Computed values

## beta-trigermanium tetranitride, Se_Ge center, 1 of 18 replaced
MS0 results
theoretical widest band gap in the vicinity of the Fermi level: 1.338 eV
theoretical occupied-unoccupied gap: 1.338 eV

## Y₈FeGa₂ (C2/m), (100) surface, film thickness 8.5 Å
HSE03 results
near-Fermi-level density of states (DOS, window half-width ≈ 0.2 eV): 0.493 states/eV per atom

## K₂IrO₄ (C2/m), (001) surface, film thickness 5.8 Å
HSE06 results
magnetic moment per atom: 0.1 μB/atom

## NbRu₅NiAl₅ (I-4m2), Nᵢ (q = 0) center, cell size N_atoms = 24
r2SCAN+SOC results
near-Fermi-level density of states (DOS, window half-width ≈ 0.4 eV): 0.230 states/eV per atom

## Nb₂Pd₉Bi (P4/mmm), Ta_Nb center, 1 of 4 replaced
HSE06 results
ΔE_sub: -0.3 eV

## orthorhombic strontium zirconium oxide (Pnma), Mo_Zr center, 12.5% Mo doping
HSE06 results
remark: doubtful: differences from other cells or methods may come from unequal k-meshes, smearings or other settings
largest local magnetic moment (spin contribution): 1.229 μ_B

## KH₃O₂ (P2₁/c), Ba_K center, 1 of 8 replaced
LDA results
theoretical widest band gap in the vicinity of the Fermi level: 4.052 eV
theoretical occupied-unoccupied gap: 0.000 eV

## Mg3Ga2Si3N8 (P-4), neutral Mg-on-Ga antisite (site 2 of 2), 32-atom cell, from the pure elements
HSE06 results
remark: doubtful: it includes the strain energy of another functional's geometry
defect formation enthalpy ΔHf: 1.0 eV